Computed values

We ran HSE06 hybrid DFT on an O vacancy in amorphous In-Sn oxide (In:Sn = 5:1) (mean over 6 sites with 2 In + 1 Sn around the O site) (remark: a learned potential made the glass; not checked against measurements; the RPA puts such levels lower in energy; some of its traps are shallow in r2SCAN, and may ionise in a larger cell; leaves out sites that trap nothing; at some sites another trap is over 1 eV lower) and found that its energy of the conduction band minimum relative to the (+2/0) transition level, after any downhill hop at each charge is -0.82 eV and its +2/0 transition level below the conduction band, with both charges kept at one site is -0.50 eV.
When a Re-on-Be substitution in bromellite (beryllia) is calculated with r2SCAN with HSE06 band edges (remark: spin-orbit coupling matters here, and is left out; less sure for a partly filled d or f shell; a charge may not be stable; the host's gap may be too narrow), the ε(-1/-2) − E$_v$ is 7.80 eV and the E$_c$ − ε(-1/-2) is 1.77 eV.
We ran HSE06 ΔSCF on r2SCAN+rVV10 geometries on a surface Mg atom (bonded to 4 O, and to 2 F of the adsorbate; level with the adsorbate-free surface's top heavy atom; one of 2 alike) beside reacted hexafluorobutadiene (split into C4F5 (on Mg and O) and F (on Mg)) on bare MgO(100) surface (at a coverage of 0.71/nm²) (remark: its lab check passed, but had no case like this; its calibration, in a metal, may not carry over; other products may be lower) and found that its Mg 2p3/2 BE (vs. E$_{vac}$ of the adsorbate-free surface, one-point calibration to experiment) is 54.27 eV.
We ran transition-state theory on r2SCAN+rVV10 on the reaction Si-N + HBr → Si-Br + H-N of one molecule with one Si-N bond in a-SiOCN (11 at.% H, Si$_{40}$O$_{40}$N$_{18}$C$_{10}$H$_{14}$ supercell) (site picked for a low transition state and a low product: 1.75 Å bond, attacked Si coordinated by 2 O and 2 N, leaving N coordinated by 3 Si at 125°, 126° to the bond) (remark: not checked against measurements; the glass is a bond-switching model; the highest of 2 saddles; rough, as the saddle's unstable mode wasn't resolved; no tunnelling or back reaction) and found that its log10 of the attempt frequency in s⁻¹ at 25 °C, including the zero-point energy factor is 10.0, its log10(k/s⁻¹) at 400 °C, with the molecule already next to the bond is 4.4, its log10 of the number of reactions per bond per second at 400 °C when equilibrated with the gas at 1 bar is 1.4, its log10 of the attempt frequency in s⁻¹ at 400 °C, including the zero-point energy factor is 11.0, its log10(k/s⁻¹) at 900 °C, with the molecule already next to the bond is 7.5 and its log10 of the number of reactions per bond per second at 900 °C when equilibrated with the gas at 1 bar is 2.9.
We ran r2SCAN meta-GGA on a Zn atom (bonded to 5 O; to 6 O without the defect; 3.79 Å from the defect) at an O vacancy holding one H (charge -1; as H on metal; the missing O was bonded to 3 In; nearest metals In at 1.9 Å, In at 2.2 Å, In at 2.2 Å, Zn at 3.5 Å and Zn at 3.5 Å) in amorphous 3:1:2 indium-gallium-zinc oxide (remark: not checked against measurements; a learned potential made the glass; it may ionize in a larger cell; metals trap two of the electrons, and in HSE06 such forms are almost never as stable as charge +1; includes a lasting rearrangement of the glass; without the cell's charged background, about 0.2 eV higher per unit of positive charge; with the core hole its sign may differ) and found that its initial-state ΔBE(Zn 1s) vs. the Zn mean in the defect-free film is 0.26 eV and its Zn 1s BE shift (initial state only, same atom, defective minus pristine) is 0.20 eV.
When a C atom (bonded to 3 H and O; one of 4 alike) of intact adsorbed Hf(OMe)4 on amorphous Si2N2O with 1.7 NH2, 3.4 OH and 3.4 NH per nm² (coverage 0.85 per nm²) is calculated with r2SCAN ΔSCF on r2SCAN+rVV10 geometries (remark: not checked against measurements; one small patch, and a learned potential made the glass; the surface is metastable, as it has a lower form), the shift in carbon 1s binding energy from that of C bonded to 3 H and O in vapor-phase hafnium tetramethoxide is -0.78 eV, the initial-state part of the C 1s shift (relative to C bonded to 3 H and O in gaseous Hf(OMe)4) is 0.14 eV and the final-state (screening) part of the C 1s shift (relative to C bonded to 3 H and O in gaseous Hf(OMe)4) is -0.92 eV.
When the reaction F(g) → F(surface) on Si(111)-F surface with 6.9 nm⁻² of additional adsorbed F on top of one F per top Si atom (simulation cell with a 1.15 nm² cross-section parallel to the surface) is calculated with rev-vdW-DF2//r2SCAN+rVV10 (remark: r2SCAN+rVV10 missed its lab check on metals; a rebuilt layer, which a real surface needn't reach), the ΔE$_r$ averaged over coverage from 0 to this value is -4.91 eV.
We ran RPBE on r2SCAN geometries on a Cd-on-Ti substitution in titanium disilicide (Fddd, orthorhombic) (remark: not checked against measurements) and found that its solution energy of Cd relative to bulk Cd and bulk Ti is 4.01 eV.
We ran TASK on r2SCAN+rVV10 geometries on (111)-oriented polar orthorhombic ZrO$_2$ (space group Pca2_1) between short-circuited (0001)-oriented ruthenium electrodes (6 cation planes thick, hcp Ru strained to fit the film, abrupt single-domain model, polarization counted from cubic fluorite, with 1/2 H added for each outermost cation at its top interface, polarized away from the top interface) (remark: not checked against measurements) and found that its internal electric field along the film normal (positive along the polarization) is 0.7 MV/cm.
When MgZnO2 (Pmc21) with Cl on 6.25% of the O sites (2.6×10²¹ cm⁻³) (ordered alloy, periodic array of neutral dopants, site beside 2 Mg and 2 Zn, at the undoped r2SCAN lattice, site symmetry m) is calculated with r2SCAN meta-GGA (remark: not checked against measurements; another form is close in energy, and other methods may prefer it), the change in Fermi level penetration into the conduction band caused by the spin–orbit interaction (undoped host, rigid-band model, matched electron concentration) is -0.001 eV.
When Pca2₁ HfO$_2$ with Sc on 6.25% and V on 6.25% of the cation sites (fully relaxed, one Hf$_{28}$Sc$_2$V$_2$O$_{64}$ special quasirandom structure (SQS), single-domain, x_1 along the long axis and x_3 along P, with P referenced to fluorite) is calculated with r2SCAN meta-GGA (remark: not checked against measurements; uncertain, as one strain is very soft), the 33 component of the piezoelectric strain tensor d is -2.7 pm/V, the 31 component of the piezoelectric strain tensor d is -11.0 pm/V, the 32 component of the piezoelectric strain tensor d is -2.0 pm/V, the 15 component of the piezoelectric strain tensor d is -11.5 pm/V and the 24 component of the piezoelectric strain tensor d is 5.1 pm/V.
We ran r2SCAN meta-GGA on P$_{\mathrm{i}}$ diffusion in c-boron nitride (path: the lowest for long-range travel, charge +1) (remark: a rival form or path lies close; a doubtful electronic state; not checked against measurements) and found that its migration energy E$_m$ at ΔV/V$_0$ = -1.5% (hydrostatic) is 3.933 eV, its migration energy E$_m$ at ΔV/V$_0$ = +1.5% (hydrostatic) is 3.820 eV, its E$_m$ at -2% biaxial (001) in-plane strain, most favourable orientation is 4.171 eV, its E$_m$ at +2% biaxial (001) in-plane strain, most favourable orientation is 3.803 eV, its lowest migration barrier over all orientations with uniaxial stress along [110] giving -1% strain is 3.889 eV and its lowest migration barrier over all orientations with uniaxial stress along [110] giving +1% strain is 3.938 eV.
We ran r2SCAN+rVV10 on the ligand transfer F* + SiCl4 → Cl* + SiFCl3, which hands Cl to a top In atom (originally bonded to 6 F; already with 2 Cl in place of as many F) on (01$\bar{1}$2) surface of InF$_3$ (simulation cell with a 1.17 nm² cross-section parallel to the surface) (remark: this method missed its lab check on barriers; a higher saddle may lie on the way; other bonds change too; the saddle covers only a later part of the step; the saddle covers only part of the step) and found that its barrier for the reverse step, starting from the adsorbed products is 1.82 eV.
We ran PBEsol on HSE06 geometries on the H interstitial next to an Y-on-Hf substitution in monoclinic hafnium dioxide (charge +1, spin 1/2, about C1 symmetry, nucleus: Y with 7 O at 2.16 to 2.39 Å, part of the defect, 2.39 Å from the atom with the most spin) (remark: the isotropic part lacks core polarization) and found that its A$_{iso}$(⁸⁹Y) is 1.87 MHz and its ⁸⁹Y dipolar hyperfine coupling constant T (A∥ = A$_{iso}$ + 2T) is -0.05 MHz.
When gaseous Pd(allyl)(OH) (name: (allyl)(hydroxo)palladium) is calculated with binary-encounter-Bethe (BEB) theory on G0W0 levels//ωB97X-D3(BJ) (remark: not checked against measurements), the total electron-impact ionization cross section at 10 eV is 0.296 Å², the total electron-impact ionization cross section at 12 eV is 1.27 Å², the total electron-impact ionization cross section at 15 eV is 3.17 Å², the total electron-impact ionization cross section at 20 eV is 6.61 Å², the total electron-impact ionization cross section at 30 eV is 11.5 Å² and the total electron-impact ionization cross section at 50 eV is 15.7 Å².
We ran ωB97M-V/SMD//B3LYP-D4 on the third intermediate of the wet etch of Si₃N₄ by aqueous H$_3$PO$_4$, for cleavage of the Si-N bond of the cluster Si(NH$_2$)$_2$(OH)-NHSiH$_3$ (6 further explicit waters, etchant at 1 mol/L, associative path; at this point: adduct) and found that its WBI of the Si–N bond to the leaving group is 0.66, its charge of the central Si in Knizia's intrinsic atomic orbital scheme is 1.75 e and its IAO partial charge of the leaving nitrogen atom is -1.20 e.
We ran r2SCAN+rVV10 with HSE06 band edges on a Ta-on-Sb substitution in BiSbTe$_3$ (P2/m, monoclinic) (chemically ordered alloy) (remark: an unsure finite-size correction; spin-orbit coupling matters here, and is left out; less sure for a partly filled d or f shell; a charge may not be stable; this method missed its lab check) and found that its ε(+2/+1) − E$_v$ is 0.43 eV, its E$_c$ − ε(+2/+1) is 0.18 eV, its ε(+1/0) − E$_v$ is 0.55 eV and its E$_c$ − ε(+1/0) is 0.06 eV.
When an Au-on-Al substitution in InAl$_3$As$_4$ (P$\bar{4}$3m, cubic) (chemically ordered alloy, elemental reservoirs (Δμ$_i$ = 0 for all species)) is calculated with HSE06 hybrid DFT (remark: a lower state may be missing; not checked against measurements), the formation energy at the VBM for charge state +1 is 2.64 eV and the formation energy at the VBM for charge state 0 is 2.92 eV.
We ran r2SCAN+rVV10 on the reaction Ge-S + HBr → Ge-Br + H-S of one molecule with one Ge-S bond in vitreous GeS$_2$ (lowest-lying among such bonds considered) (remark: barely checked against measurements; a learned potential made the glass; probably about 0.2 eV too low, to judge by coupled cluster on molecules; the molecule may have easier ways to react) and found that its E$_{TS}$ (vs. free gas + empty glass) is -0.17 eV.
We ran r2SCAN+rVV10 on r2SCAN geometries on (01$\bar{1}$2) cleavage of magnesium metal (P6$_3$/mmc, hexagonal) (interlayer spacing 0.63 Å at the cleavage plane) (remark: not checked against measurements) and found that its relaxed W$_{sep}$ (1×1 cell, total for the two surfaces) is 1.756 J/m2, its rigid W$_{sep}$ (both faces together, unrelaxed) is 1.774 J/m2 and its ideal cleavage strength (rigid separation, estimated at the opening where the r2SCAN stress peaks) is 8.71 GPa.
We ran harmonic transition-state theory on rev-vdW-DF2 on the reaction SiH3Cl* → SiH3* + Cl* on Ni/Si-terminated NiSi(111) precovered with 1.9 Me-amd per nm² (1.54 nm² cell, Me-amd: N,N'-dimethylacetamidinate) (remark: this method missed its lab check on clean surfaces' barriers; an adsorbed state may be short-lived; the saddle has no imaginary mode on a rigid slab; the layer rearranges into a higher form than its reference, and a lower one may exist; the search may have missed a lower arrangement of the layer; a lower path, on which other bonds change too, may exist; the barrier may be too low, as DFT didn't follow the whole path; getting through the layer probably has a higher barrier) and found that its log10(k$_1$/s⁻¹), forward step, T = 200 °C is 6.0, its log10(k$_1$/s⁻¹), forward step, T = 300 °C is 6.9 and its log10(k$_1$/s⁻¹), forward step, T = 400 °C is 7.5.
We ran r2SCAN+rVV10 on the band of the antisymmetric Si-C stretch of CH3 bonded to Si (mixed with the antisymmetric Si-N stretch of N bonded to three Si; the higher in wavenumber of 2 such; one mode per cell) at the reacting site after the step N-H* + SiMe3(NMe2) → N-SiMe3* + HNMe2 on amorphous Si$_3$N$_4$ with 4.3 NH$_2$/nm² and 4.3 NH/nm² (cell covering 1.2 square nanometres) (remark: one small patch, and a learned potential made the glass; the product may have lower forms) and found that its bond length averaged over the stretching bonds is 1.872 Å and its Cartesian interatomic force constant along the bond is 14.5 eV/Å².
When rock salt GaN with Mg on 16.7% of the cation sites and Sn on 16.7% of the cation sites (stress-free, one quasi-random Ga32Mg8Sn8N48 cell) is calculated with HSE06 on r2SCAN+rVV10 geometries (remark: this method missed its lab check), the calculated bandgap (counting any defect levels) is 2.1 eV.
We ran r2SCAN meta-GGA on Ca diffusing by the vacancy mechanism in aluminium (Fm$\bar{3}$m, cubic) (Al-site substitutional–vacancy pair, vacancy also on the Al site) (remark: this method missed its lab check on differences between solutes) and found that its intrinsic diffusion activation energy (equilibrium vacancies) is 1.16 eV and its E$_a$ for diffusion at constant c$_v$ is 0.43 eV.
When the gas-phase protolysis Co(CH2CHCH2)(CO)3 + (CH3)3CNH2 → Co((CH3)3CNH)(CO)3 + CH3CHCH2 is calculated with PW6B95-D3(BJ)//ωB97X-D3(BJ) (remark: the same calculation in ωB97M-V missed its lab check on activation energies), the Δ‡H at 298 K (singlet PES, referenced to separated reactants) is 109.8 kJ mol⁻¹.
We ran r2SCAN+rVV10 on the reaction B-O + HBr → B-Br + H-O of one molecule with one B-O bond in borophosphosilicate glass (BPSG) with 3 B and 2 P atoms per 14 Si atoms (Si$_{28}$B$_6$P$_4$O$_{75}$ cell) (attack on B with 3 O ligands, at one bond of length 1.37 Å selected for a low TS, leaving O attached to 1 B and 1 Si at 118° relative to the bond) (remark: the glass is a bond-switching model) and found that its zero-point energy correction to the pre-reaction complex energy (relative to the free gas and the empty glass) is 0.04 eV.
We ran DFT-LDA on N,H-codoped monoclinic HfO$_2$ (P21/c) with N on 3.12% and H on 3.12% of anion sites (no external stress, supercell composition Hf$_{32}$O$_{60}$N$_2$H$_2$) and found that its mean strain-clamped static permittivity, electronic plus ionic is 17.2, its lowest principal static κ at fixed strain is 14.6, its second-largest principal static permittivity at constant strain is 18.1 and its highest principal static relative permittivity at constant strain is 19.1.
When bond scission Si$_3$H$_8$* → SiH$_3$SiH$_2$SiH$_2$* + H* on Ru/Si-terminated CsCl-structure RuSi(110) bearing 2.1 coadsorbed trimethylenemethane per nm² (0.97 nm² cell, tmm: trimethylenemethane) is calculated with optB88-vdW//rev-vdW-DF2 (remark: the same calculation in rev-vdW-DF2 missed its lab check on clean surfaces' barriers), the E$_a$,app (from the gas-phase reactant) is -2.11 eV and the change in apparent activation energy relative to the clean surface, both measured from the gas phase is 0.72 eV.
When the ZrSSe-on-ZrSe$_2$ bilayer, with the ZrSSe layer ordered S-Zr-Se upward, going from AbC AcB to AbC BaC stacking by sliding (registry given bottom first, anions in caps, strained to a shared lattice constant a) is calculated with DFT-LDA (remark: not checked against measurements; rough, as the gap is nearly or fully closed; the LDA lacks long-range dispersion), the work of separation of the AbC BaC stacked bilayer is 11.36 meV Å⁻².
We ran DD-RSH-CAM on a Cu-on-Zn substitution in MgZn$_3$Se$_4$ (P$\bar{4}$3m, cubic) (chemically ordered alloy) (remark: this method missed its lab check on levels) and found that its E$_{ZPL}$ (hole capture, initial charge -1) is 1.99 eV, its reorganisation energy λ for hole capture by a centre of charge -1 is 0.24 eV, its average phonon energy for hole capture in charge state -1 is 29 meV, its lower limit of the Huang-Rhys parameter for hole capture at q = -1 is 8.1, its classical hole capture barrier from the configuration coordinate diagram (initial charge -1) is 3.25 eV and its free-to-bound emission peak (radiative hole capture, initial q = -1) is 1.75 eV.
When the band of the Si-O stretch of O bonded to Hf and Si (one mode per cell) at the reacting site after the step Hf-O-H* + GaMe3 → Hf-O-GaMe2* + CH4 (earlier: HfCl4 binds at O-H and loses Cl as HCl, then H2O replaces the grafted group's Cl with OH, releasing HCl (three times)) on α-cristobalite SiO2(101) with 4.9 single silanols per nm² (1.6 nm² cell) is calculated with r2SCAN+rVV10 (remark: not checked against measurements; the product may have lower forms), the surface-normal component of the infrared intensity per cell is 200 km/mol.
We ran DFT (PBEsol) on a single Ru adatom on the Ta_0.75Pb_0.25 top layer of Ta(110) (remark: the same calculation in r2SCAN+rVV10 missed its lab check on metal adatoms; the added element's arrangement is assumed) and found that its adatom binding energy relative to the free atom (negative = bound) is -7.105 eV.